DFT results

- adsorbate-free W (110) facet, surface W atom (bonded to 10 W, and to N of the adsorbate; 0.2 Å above the adsorbate-free surface's top heavy atom; one of 3 alike) beside intact adsorbed Zr(NMe2)4, coverage 0.88 per nm²: PBEsol ΔSCF on r²SCAN+rVV10 geometries (remark: its lab check passed, but had no case like this; at best metastable, as a reacted form is lower) EB(W 4f7/2) (EF = 0, calibrated to one experimental line) 31.29 eV, W 4f7/2 core-level shift with respect to the substrate line -0.10 eV